Computed values

formula; symmetry; system; theory; density of states N(E) averaged over approximately E_F ± 0.4 eV [states/eV per atom]
TaMoS2Se2; P-6m2; W substituting for Mo, 1 in 4; PBE+D3(BJ); 0.365
NiPdSi; Amm2; -; LDA; 0.267
TiN; I4/mmm; neutral N interstitial, under -4.5% of biaxial strain in the (001) plane, 32-atom cell; GGA-PBE; 0.334
AlInB4N3P3; Cm; -; GGA-PBEsol; 0.132